Computed values

| formula | symmetry | functional | theoretical electronic band gap [eV] |
|---|---|---|---|
| Mg11Ni24VO36 | Cmmm, no. 65 | r²SCAN+U | 1.24 |